According to DFT (r2SCAN), YBO3 (space group P-1) has a square root of the per-axis mean-square displacement (MSD) of Y at 0 K of 0.035 angstrom, a square root of the per-axis mean-square displacement (MSD) of B at 0 K of 0.052 angstrom and a square root of the per-axis mean-square displacement (MSD) of O at 0 K of 0.057 angstrom.
According to r²SCAN+U, ZnNiTiO4 (space group Imma) has a square root of the per-axis mean-square displacement (MSD) of Zn at 0 K of 0.041 angstrom, a square root of the per-axis mean-square displacement (MSD) of Ni at 0 K of 0.039 angstrom, a square root of the per-axis mean-square displacement (MSD) of Ti at 0 K of 0.042 angstrom and a square root of the per-axis mean-square displacement (MSD) of O at 0 K of 0.052 angstrom.